{"compound": "RhPt12Cu3", "space_group": "P4/mmm", "method": "r2SCAN", "net magnetic moment μ [μ_B/atom]": 0.14}
{"compound": "K₄U₃PuS₈", "space_group": "R3̄m", "method": "r2SCAN+rVV10", "net magnetic moment μ [μ_B/atom]": 0.88}
{"compound": "Ni₂Fe₃Nb(PO₄)₆", "space_group": "R3", "method": "r2SCAN+U", "net magnetic moment μ [μ_B/atom]": 0.03}
{"compound": "NiAl₂GeO₆", "space_group": "R3", "method": "r2SCAN+U", "net magnetic moment μ [μ_B/atom]": 0.00}
{"compound": "Sc₂ZrZn₅", "space_group": "I4/mmm", "method": "r2SCAN", "net magnetic moment μ [μ_B/atom]": 0.07}
{"compound": "Hf₂TiZnN", "space_group": "P4/mmm", "method": "r2SCAN", "net magnetic moment μ [μ_B/atom]": 0.00}
{"compound": "YTh₃O₈", "space_group": "C2/m", "method": "r2SCAN", "net magnetic moment μ [μ_B/atom]": 0.08}
{"compound": "Ru(HF₂)F₃", "space_group": "C2/c", "method": "r2SCAN+rVV10", "net magnetic moment μ [μ_B/atom]": 0.00}